Calculated properties

compound & space group & system & functional & result \\
\hline
monoclinic NbPt₃Ru₆Ta₂ & C2/m & 4 GPa & GGA-PBEsol & cell volume per atom 14 Å3/atom \\
trigonal ordered Sn₀.₂₅Si₀.₇₅ & P-3m1 & +1.5% uniaxial deformation along [0001] & vdW-DF-C09 & calculated E_gap 0.0 eV \\